First-principles data

* regular arsenic-arsenic bond near the interface of Al<sub>2</sub>O<sub>3</sub> with the arsenic-terminated (001) face of GaAs, 1.0 Å into the GaAs from interface 1, the upper As-terminated (001) face of GaAs against Al2O3, total charge 0, reaction: As-As + NH3 → As-NH2 + H-As: HISS + transition-state theory with a kT/h prefactor (remark: one path at one site in one model; not checked against measurements) log10 of the ZPE-corrected forward rate constant in s⁻¹ at 125 °C -14.9, log10 of the ZPE-corrected forward rate constant in s⁻¹ at 400 °C -3.3
* formation of SiI<sub>2</sub>* and OH* from SiI<sub>2</sub>OH* on (10-11)-oriented hexagonal MoSi<sub>2</sub> with a terminating Si layer: harmonic transition-state theory on RPBE//rev-vdW-DF2 log10 of the forward rate constant in s⁻¹ at 200 °C 11.8, log10 of the forward rate constant in s⁻¹ at 300 °C 12.0, log10 of the forward rate constant in s⁻¹ at 400 °C 12.2
* N<sub>2</sub>O* dissociation to N<sub>2</sub>* + O* on PF<sub>3</sub>/Ru(0001) with 2.9 PF<sub>3</sub> species/nm², surface cell area 1.02 nm²: harmonic transition-state theory on RPBE//rev-vdW-DF2 log10 of the forward rate constant in s⁻¹ at 200 °C 12.6, log10 of the forward rate constant in s⁻¹ at 300 °C 12.6, log10 of the forward rate constant in s⁻¹ at 400 °C 12.7, lg(k<sub>rev</sub>/s⁻¹) at 300 °C, site-normalised, unit coverages -16.2, log10 of the unblocked reaction probability per gas-surface encounter at 300 °C (no blocking by the layer) -5.0
* an N dangling bond (backed by three Ga) with Se in place of the N near the interface of SiO2 on the polar faces of GaN, 1.0 Å into the GaN from interface 2, the N face, (000-1), of GaN against SiO2: r2SCAN (remark: one site in one model; one charge is only metastable; includes a wider rearrangement of the stack; its depth differs with its charge; the same calculation in HSE06 missed its lab check) trap energy E<sub>T</sub> − E<sub>V</sub> for the +2/+1 transition, with respect to the GaN valence band -0.11 eV, trap energy E<sub>T</sub> − E<sub>V</sub> for the +2/0 transition, with respect to the GaN valence band -0.14 eV
* zircon-type hafnium silicate, Zr interstitial (Zr<sub>i</sub>), ground-state configuration along the migration path: r2SCAN (remark: not checked against measurements) trace of the relaxation volume tensor for q = +2, E<sub>F</sub> at the VBM 15.9 Å3, Ω<sub>rel</sub> for q = +2 with E<sub>F</sub> at the conduction-band minimum 23.9 Å3
* amorphous In-Ga-Zn oxide (In:Ga:Zn = 1:1:4), O atom (bonded to 1 In and 2 Zn at 1.89 to 2.09 Å), defect-free, quenched sample 5: r2SCAN with semicore states (remark: such values missed their lab check; a learned potential made the glass) ¹⁷O quadrupolar coupling constant C_Q 2.20 MHz
* Si(OEt)4 adsorbed on fluorinated bixbyite Y2O3(111), with 3.1 bridging F per nm², not dissociated, surface concentration 0.52E14 cm-2: r2SCAN+rVV10 net charge of the adsorbed species by Bader partitioning -0.02 e, vacuum level shift upon adsorption -0.31 eV
* beta-gallium oxide, Be-Al pair (BeGa–AlGa), charge 0, at a 6-fold site of Ga and a 4-fold site of Ga, C1 symmetry, atom: the defect's Be, with 4 O as neighbours: HSE06 at r2SCAN's lattice highest single-atom vibrational wavenumber with all other atoms frozen 757 cm^-1